DFT results

rev-vdW-DF2 predicts that the surface reaction CH3CH2I* → CH3CHI* + H* over Ir(111) in the presence of 3.1 adsorbed acac groups per nm² (1.61 nm² cell, acac: acetylacetonate) (remark: not checked against measurements; the layer rearranges into a higher form than its reference, and a lower one may exist; the layer rearranges into a lower form than its reference; the layer has a lower arrangement that the search missed; the search may have missed a lower arrangement of the layer) has a reaction energy (each species adsorbed separately) of 0.72 eV.

rev-vdW-DF2 predicts that the reaction cyclo[C(CH3)(CHC(CH3)(O))OSi]* → SiC(CH3)(CHC(CH3)(O))(O)* on Rh(100) (remark: not checked against measurements) has a reaction energy (each species adsorbed separately) of 1.75 eV.

r2SCAN+rVV10//rev-vdW-DF2 predicts that the reaction CHCHCHC* → CCHCHC* + H* on Al/Ru-terminated RuAl(110) (remark: not checked against measurements; the slab's lower magnetic state isn't used) has a reaction energy (each species adsorbed separately) of -0.50 eV.